First-principles data

Calculations on the neutral palladium vacancy (VPd) (site 4 of 4) in HfZrTiPd4As4 (space group P1) (33-atom cell, from the pure elements) with r2SCAN+SOC (remark: doubtful: it includes the strain energy of another functional's geometry) yield a formation energy of 0.9 eV. With AM05, we obtain for the neutral gallium vacancy (VGa) in CaIrGaAl (space group R3m) (52-atom cell, from the pure elements) (remark: doubtful: it includes the strain energy of another functional's geometry) a formation energy of 1.9 eV. Calculations on the neutral cesium vacancy (VCs) in Cs2PdH2 (space group I4/mmm) (25-atom cell, from the pure elements) with r2SCAN+D3(BJ)-ATM yield a formation energy of 2.0 eV. With r2SCAN+D3(BJ)-ATM, we obtain for the neutral cadmium vacancy (VCd) (site 1 of 6) in Cd8S7Se (space group Pmm2) (32-atom cell, from the pure elements) a formation energy of 4.4 eV. With MACE-MPA-0 (machine-learned potential), we obtain for the neutral zirconium vacancy (VZr) (next to 6 Se) in ZrPtSe2Te2 (space group P3m1) (36-atom cell, from the pure elements) (remark: doubtful: it includes the strain energy of another functional's geometry) a formation energy of 5.3 eV. With DFT (LDA), we obtain for a neutral Ni-on-Nb antisite in NbNi2 (space group I4/mmm) (27-atom cell, Ni-rich) (remark: doubtful: it includes the strain energy of another functional's geometry) a formation energy of 0.7 eV. Calculations on a neutral F interstitial in Cd4SSe2Te (space group R3m) (48-atom cell, from the pure elements) with MS0 (remark: doubtful: it includes the strain energy of another functional's geometry) yield a formation energy of -1.7 eV. With DFT-HSE06, we obtain for a neutral carbon-on-zinc antisite (CZn) in Nb4AuZnC2 (space group P-6m2) (32-atom cell, from the pure elements) (remark: doubtful: it includes the strain energy of another functional's geometry) a formation energy of 3.5 eV. With DFT-r2SCAN, we obtain for a neutral P-on-Ni antisite in Cs2NiP2S6 (space group P21/c) (44-atom cell, from the pure elements) a formation energy of 2.3 eV. Calculations on the neutral scandium vacancy (VSc) (site 4 of 4) in Sc4InGaN6 (space group Pmm2) (24-atom cell, from the pure elements) with MS1 yield a formation energy of 9.7 eV. Calculations on a neutral strontium-on-calcium antisite (SrCa) in SrCaMgPAs (space group Cmc2_1) (60-atom cell, from the pure elements) with DFT-HSE06 (remark: doubtful: it includes the strain energy of another functional's geometry) yield a formation energy of 0.2 eV. With DFT-HSE06, we obtain for a neutral S vacancy in InGaSSe (space group Pmn21) (32-atom cell, from the pure elements) (remark: doubtful: it includes the strain energy of another functional's geometry) a formation energy of 2.4 eV. With PET-OMat-S (machine-learned potential), we obtain for the neutral nickel vacancy (VNi) (site 1 of 2) in TaNi6Zn (space group P-6m2) (24-atom cell, from the pure elements) a formation energy of 1.6 eV. With PET-OMat-S (machine-learned potential), we obtain for the neutral titanium vacancy (VTi) (site 1 of 2) in Ti3Ir (space group Immm) (36-atom cell, Ti-rich) a formation energy of 2.9 eV. Calculations on a neutral nitrogen-on-boron antisite (NB) in Ga3BN2As2 (space group Cm) (32-atom cell, from the pure elements) with DFT-PBEsol yield a formation energy of 3.4 eV. Calculations on a neutral zinc-on-magnesium antisite (ZnMg) in MgHgZn2Te4 (space group R3m) (32-atom cell, from the pure elements) with DFT-HSE06 (remark: doubtful: it includes the strain energy of another functional's geometry) yield a formation energy of 0.8 eV. Calculations on a neutral Ra vacancy in RaB2SnO6 (space group R-3) (40-atom cell, from the pure elements) with DFT-PBEsol (remark: doubtful: the cell's symmetry or starting geometry may have kept it from a lower structure) yield a formation energy of 10.3 eV. With DFT-r2SCAN, we obtain for the neutral lithium vacancy (VLi) (site 3 of 3) in Li3LuBr6 (space group C2) (30-atom cell, from the pure elements) a formation energy of 4.5 eV. Calculations on a neutral Ge-on-W antisite (next to 3 Ge and 7 Si) in W3GeSi5 (space group Fmm2) (27-atom cell, from the pure elements) with optB86b-vdW (remark: doubtful: it includes the strain energy of another functional's geometry) yield a formation energy of 4.6 eV. With DFT-HSE06, we obtain for a neutral germanium-on-tin antisite (GeSn) (site 2 of 3) in Sn3Ge3Se5Te (space group P3m1) (36-atom cell, from the pure elements) (remark: doubtful: it includes the strain energy of another functional's geometry) a formation energy of 0.3 eV. With mBEEF, we obtain for the neutral yttrium vacancy (VY) (next to 3 As, 2 P and 1 S) in Y8As4P3S (space group R-3m) (32-atom cell, from the pure elements) (remark: doubtful: it includes the strain energy of another functional's geometry) a formation energy of 5.4 eV. Calculations on a neutral native manganese interstitial (Mn_i) in Zr6MnSi2 (space group P31m) (27-atom cell, from the pure elements) with SCAN+rVV10 (remark: doubtful: it includes the strain energy of another functional's geometry) yield a formation energy of 1.6 eV. With PET-MAD-S 1.6 (machine-learned potential), we obtain for a neutral native zirconium interstitial (Zr_i) in Y2ZrP3 (space group I4/mmm) (30-atom cell, from the pure elements) a formation energy of 3.5 eV. With DFT-HSE06, we obtain for a neutral Ta interstitial in Ba2ScTaO6 (space group Amm2) (30-atom cell, from the pure elements) (remark: doubtful: it includes the strain energy of another functional's geometry) a formation energy of 7.9 eV. With DFT-PBEsol, we obtain for a neutral hydrogen interstitial defect (H_i) in SrSnGeO5 (space group C2/c) (32-atom cell, from the pure elements) a formation energy of 1.1 eV. With PET-MAD-S 1.6 (machine-learned potential), we obtain for the neutral aluminum vacancy (VAl) (next to 6 Al, 3 Cu and 3 Ti) in Ti2CuAl (space group P3m1) (32-atom cell, from the pure elements) a formation energy of 2.0 eV. Calculations on a neutral bismuth-on-copper antisite (BiCu) in Cs5CuBi2 (space group R-3m) (32-atom cell, from the pure elements) with optB88-vdW (remark: doubtful: it includes the strain energy of another functional's geometry) yield a formation energy of 0.0 eV. Calculations on a neutral palladium-on-antimony antisite (PdSb) (8-fold site) in CePdSb2 (space group P4/nmm) (32-atom cell, from the pure elements) with OFR2 (remark: doubtful: it includes the strain energy of another functional's geometry) yield a formation energy of 0.6 eV. Calculations on the neutral lanthanum vacancy (VLa) in Ca2LaN2 (space group R-3m) (35-atom cell, from the pure elements) with DFT (LDA) (remark: doubtful: it includes the strain energy of another functional's geometry) yield a formation energy of 4.6 eV. Calculations on a neutral tellurium-on-platinum antisite (TePt) (site 3 of 3) in TaPt3Se6Te2 (space group P3m1) (36-atom cell, from the pure elements) with rVV10 yield a formation energy of 1.5 eV. With SevenNet-0 (machine-learned potential), we obtain for a neutral magnesium-on-cadmium antisite (MgCd) in Mg2CdZnTe4 (space group Cm) (32-atom cell, from the pure elements) a formation energy of -0.8 eV. Calculations on a neutral Pd interstitial in LaPd8Cu4 (space group C2/m) (26-atom cell, from the pure elements) with OFR2 (remark: doubtful: it includes the strain energy of another functional's geometry) yield a formation energy of 1.8 eV.